DFT results

| Crystal | System | Functional | Remark | Result |
|---|---|---|---|---|
| model SiOCH: methylated a-SiO2, 2.8 Si-CH3 nm⁻², 1.4 OH nm⁻² | bis(cyclopentadienyl)ruthenium adsorbed on a full inhibitor layer of butylphosphonic acid (bound by BuPO3H2 + OH* → PC4H10O3* + H2O; 0.7 per nm²), lateral cell area: 1.45 nm² | transition-state theory on r2SCAN+rVV10 | not checked against measurements; one patch of a glass that a learned potential made; the slab may have a lower form; with estimated vibrations | Arrhenius activation energy of molecular desorption at 250 °C 0.65 eV; log10 of the attempt frequency for molecular desorption in s⁻¹ at 250 °C 16.3; 150 °C rate constant for desorption as the intact molecule, as log10(k/s⁻¹) 8.5; 250 °C rate constant for desorption as the intact molecule, as log10(k/s⁻¹) 10.0; 350 °C rate constant for desorption as the intact molecule, as log10(k/s⁻¹) 11.0 |
| NH2/NH-terminated amorphous Si3N4 (4.3 NH2/nm², 4.3 NH/nm²) | (ethylcyclopentadienyl)(pyrrolyl)ruthenium adsorbed on a full inhibitor layer of acetic acid (bound by AcOH + NH2* → C2H3O2* + NH3; 4.3 per nm²), less one molecule per cell,, lateral cell area: 1.16 nm² | transition-state theory on HSE06-D3(BJ)//r2SCAN+rVV10 | not checked against measurements; one patch of a glass that a learned potential made; the slab has a lower form; with estimated vibrations | Arrhenius activation energy of molecular desorption at 250 °C 0.95 eV; 150 °C rate constant for desorption as the intact molecule, as log10(k/s⁻¹) 6.6; 250 °C rate constant for desorption as the intact molecule, as log10(k/s⁻¹) 8.8; 350 °C rate constant for desorption as the intact molecule, as log10(k/s⁻¹) 10.2 |